## Fe4C13O12S4 in P-1, No. 2, neutral O vacancy
r²SCAN+rVV10 results
total magnetic moment difference (cell with one vacancy minus perfect cell): 0.00 μ_B

## NaBeN in P6_3/mmc, No. 194, neutral N vacancy
r2SCAN meta-GGA results
remark: unsure
total magnetic moment difference (cell with one vacancy minus perfect cell): 0.00 μ_B

## MnTi2N3 in I4/mmm, No. 139, neutral N vacancy
r2SCAN meta-GGA results
total magnetic moment difference (cell with one vacancy minus perfect cell): 0.06 μ_B

## CaIr2B2 in Fddd, No. 70, neutral Ca vacancy
r²SCAN+rVV10 results
total magnetic moment difference (cell with one vacancy minus perfect cell): 0.00 μ_B

## NaMgAl13Te20 in P1, No. 1, neutral Al vacancy
r²SCAN+rVV10 results
total magnetic moment difference (cell with one vacancy minus perfect cell): 0.99 μ_B

## Ca2PbZrSi2O10 in P-1, No. 2, neutral O vacancy
r2SCAN meta-GGA results
total magnetic moment difference (cell with one vacancy minus perfect cell): 0.00 μ_B

## Ca6Ga2As2Se5 in R3m, neutral Se vacancy
r²SCAN+rVV10 results
total magnetic moment difference (cell with one vacancy minus perfect cell): 0.00 μ_B

## Gd24Ga8O47 in Pm, No. 6, neutral Ga vacancy
r2SCAN meta-GGA results
total magnetic moment difference (cell with one vacancy minus perfect cell): -1 μ_B

## Sr3Ge2Sb4 in P2_1/c, No. 14, neutral Sr vacancy
r2SCAN meta-GGA results
total magnetic moment difference (cell with one vacancy minus perfect cell): 0.00 μ_B

## PbCdTeO6 in C2, No. 5, neutral O vacancy
r2SCAN meta-GGA results
total magnetic moment difference (cell with one vacancy minus perfect cell): 0.00 μ_B

## CdIn3As3Te in R3m, No. 160, neutral Cd vacancy
r²SCAN+rVV10 results
total magnetic moment difference (cell with one vacancy minus perfect cell): 0.00 μ_B

## TiTaW2C4 in P-3m1, No. 164, neutral C vacancy
r2SCAN meta-GGA results
total magnetic moment difference (cell with one vacancy minus perfect cell): 0.00 μ_B

## MgMnW3N5 in P6_3mc, No. 186, neutral N vacancy
r2SCAN meta-GGA results
total magnetic moment difference (cell with one vacancy minus perfect cell): 0.05 μ_B

## LiMgBN2 in I-4m2, No. 119, neutral N vacancy
r2SCAN meta-GGA results
remark: unsure
total magnetic moment difference (cell with one vacancy minus perfect cell): 0.00 μ_B

## Ti24Ta2O53 in C2, No. 5, neutral O vacancy
r²SCAN+U results
total magnetic moment difference (cell with one vacancy minus perfect cell): 1.22 μ_B

## Sr3Ge4Se in I4/mcm, No. 140, neutral Se vacancy
r2SCAN meta-GGA results
total magnetic moment difference (cell with one vacancy minus perfect cell): 0.00 μ_B